LAK gives Zn3SSeTe in P3m1, No. 156 a calculated largest energy gap near the Fermi level of 1.052 eV and a calculated electronic gap between occupied and empty levels of 1.052 eV.